Simulation summary

According to DFT-PBEsol, cobalt substituting for platinum in hexagonal Cu4PtLa (space group No. 187) (sublattice concentration 1/6) has a substitutional energy of 1.5 eV.